compound & method & remark & log₁₀ of the forward rate constant k$_{f}$ (s⁻¹) at 200 °C & log₁₀ of the forward rate constant k$_{f}$ (s⁻¹) at 300 °C & log₁₀ of the forward rate constant k$_{f}$ (s⁻¹) at 400 °C & log10 of the backward rate constant in site⁻¹ s⁻¹ at 300 °C and unit coverages & log₁₀ of the surface reaction probability per collision from the gas phase at 300 °C \\
\hline
CH$_{3}$I(ads) → CH$_{3}$(ads) + I(ads) on TiSi(210) (Si termination, b < c < a setting) & harmonic transition-state theory on optB88-vdW//rev-vdW-DF2 & the same calculation in rev-vdW-DF2 missed its lab check on barriers & 5.2 & 6.4 & 7.3 & -0.3 & -0.8 \\